## bare TiN(100) versus amorphous Si3N4 with 4.3 NH2 and 4.3 NH per nm², initial uptake of RuO4 after the inhibitor benzenethiol (100 Pa; a layer with a one-molecule gap in each cell wherever it stays), precursor at 10 Pa
transition-state theory on optB88-vdW//r2SCAN+rVV10 (no better than guessing on published processes) results
remark: r2SCAN+rVV10 missed its lab check on sticking probabilities; first steps on ideal surfaces, not a film's selectivity; one patch of a glass that a learned potential made; the slab has a lower form; this approach missed its lab check on selectivity; uptake on TiN(100) is rough
base-10 logarithm of the TiN(100)-to-Si$_3$N$_4$ uptake rate ratio at 150 °C: 7.9
base-10 logarithm of the TiN(100)-to-Si$_3$N$_4$ uptake rate ratio at 250 °C: 7.3
base-10 logarithm of the TiN(100)-to-Si$_3$N$_4$ uptake rate ratio at 350 °C: 7.4